Q: What does r2SCAN+rVV10 give for Rb2NaTmCl6 [Fm-3m]?
A: The Bader partial charge averaged over Rb sites is 0.90 e, the Bader partial charge averaged over Na sites is 0.88 e, the Bader partial charge averaged over Tm sites is 2.12 e and the Bader partial charge averaged over Cl sites is -0.80 e.

Task: estimate the DFT (r2SCAN) result for Au5AlSn [C2/c].
Answer: shortest Au–Al bond length 2.58 angstrom and shortest Au–Sn bond length 2.72 angstrom

Q: What does DFT (r2SCAN) give for TiRhZn6 [P-6m2]?
A: The real part ε1 of the complex permittivity for 633 nm light is 5.1 and the imaginary part of the dielectric function at 633 nm is 23.

Q: What does DFT (r2SCAN) give for Sc10Sn3Sb3 [P-62m]?
A: The elastic stiffness C11 is 157 GPa, the elastic stiffness C12 is 59.3 GPa, the elastic stiffness C13 is 36.7 GPa, the elastic stiffness C33 is 135 GPa and the elastic stiffness C44 is 51.0 GPa.

Q: What does DFT (r2SCAN) give for Mg2Ir5SnB2 [P4/mbm]?
A: The unscreened Drude plasma energy is 3.75 eV, the minimum unscreened plasma energy over polarizations is 3.13 eV, the lowest volume plasmon energy Ep is 20.79 eV, the opaque-surface solar absorptance α_sol is 49 %, the luminous transmittance T_lum for a 10 nm thin film is 24 % and the width of the energy range where the principal components of Re ε differ in sign is 0.00 eV.

Task: estimate the r2SCAN+U+rVV10 result for AgFeBr4 [P-42c].
Answer: cell volume per atom 31.3 A^3/atom

Q: What does DFT (r2SCAN) give for Li2CuBr4 [C2/m]?
A: The VB1–VB2 splitting in the spin channel of the VBM is 0.07 eV.

Task: estimate the r2SCAN+rVV10 result for CdGa4Bi4S [R3m].
Answer: shear modulus G 23.4 GPa, E 60.1 GPa, transverse contraction ratio 0.29, density 6.92 g/cc, B 47.0 GPa and universal elastic anisotropy index 0.69